According to PET-OMat-S+D3(BJ) (machine-learned potential), In3GaSe3S (Cm) has a Voigt–Reuss–Hill shear modulus of 16.86 GPa, an aggregate Young's modulus Y (VRH) of 42.49 GPa and a Poisson's ratio (Hill) of 0.260. At the PET-OMAD-S (machine-learned potential) level, TiSi3C4 (P3m1) shows a heat of formation of -0.16 eV/atom.